compound, symmetry, case, method, remark, formation energy [eV/atom], experiment
AgCu7O4, "P2/m, No. 10", -, GGA-PBE, doubtful: it includes the strain energy of another functional's geometry, -0.32, -
CdZn2S2Te, P3m1, -, PW91, doubtful: it includes the strain energy of another functional's geometry, -0.56, -
ZrSiC2, "P3m1, No. 156", -, GGA-PBEsol, -, -0.03, -
ordered Mg0.25Cd0.25Zn0.5O, "Pm, No. 6", -, SevenNet-l3i5 (machine-learned potential), -, -1.61, -
TiWCu2, "P4mm, No. 99", -, rSCAN, doubtful: it includes the strain energy of another functional's geometry, 0.19, -
ordered WS1.25Se0.75, "Cm, No. 8", "Cm ordered phase, 35% dissimilar pairs", PET-MAD-S 1.6+D3(BJ) (machine-learned potential), -, -0.86, -
MgAg2V2F14, "C2/m, No. 12", -, PBE+U, -, -2.62, -
ordered Sn0.5Ge0.5Se2, "P-3m1, No. 164", -, PET-OMat-S (machine-learned potential), doubtful: it includes the strain energy of another functional's geometry, -0.20, -
ordered TiGe0.5Si1.5, "C2, No. 5", -, r²SCAN, -, -0.47, -
NiAgCu2, P2/m, -, r²SCAN, doubtful: it includes the strain energy of another functional's geometry, 0.18, -
Cu3Ag3Sn2, "P4mm, No. 99", -, GGA-PBE, -, 0.08, -
Pt2Cu3Al3, "P-6m2, No. 187", -, GGA-PBEsol, -, -0.44, -
TaVSe5, "Pmma, No. 51", -, LDA, -, -0.34, -
Zn3Se2S, "Cmc21, No. 36", -, MACE-MPA-0+D3(BJ) (machine-learned potential), -, -0.74, -
L21 NbRu2Al, -, -, optB88-vdW, -, -0.65, -
beryllium monoxide (BeO), "F-43m, No. 216", -, vdW-DF2, -, -3.04, "BeO (bromellite, P63mc): formation enthalpy = -145.7 kcal/mol"
ordered In0.5Ga0.25Al0.25P, "Cm, No. 8", -, GGA-PBEsol, -, -0.33, -
Ni2NCl, "P3m1, No. 156", -, AM05, -, 0.02, -
Al2NP, P-6m2, -, rev-vdW-DF2, -, 0.06, -
In2B2P3As, "Pmm2, No. 25", -, WC, -, 0.07, -
La2MnCoSi2, "P-4m2, No. 115", -, MACE-MPA-0 (machine-learned potential), -, -0.61, -
Co3Cu, "P-6m2, No. 187", -, GGA-PBE, -, 0.07, -
PtCu5, "C2/m, No. 12", -, vdW-DF, -, -0.08, -
ordered GeSe0.75Te0.25, "Pm, No. 6", -, LDA, doubtful: it includes the strain energy of another functional's geometry, -0.14, -
dysprosium orthogallate (DyGaO3), "R3c, No. 161", -, GGA-PBE, -, -2.53, -
LiCuS2, Pnnm, -, MACE-MPA-0 (machine-learned potential), -, -0.52, -
Sn5Si2C, "P3m1, No. 156", -, GGA-PBEsol, -, 0.62, -
lead metastannate (PbSnO3), "R32, No. 155", -, GGA-PBE, -, -1.32, -
RbThCuS3, "Cmcm, No. 63", -, r2SCAN+D4+SOC, doubtful: it includes the strain energy of another functional's geometry, -1.74, -
RuIrGeSi, "Pmn21, No. 31", -, SevenNet-0 (machine-learned potential), -, -0.52, -
ordered Si0.5Ge0.5O2, "P-421m, No. 113", -, SevenNet-0 (machine-learned potential), -, -2.13, -
Ba3La2Bi3, "P-4m2, No. 115", -, GGA-PBE, -, -0.60, -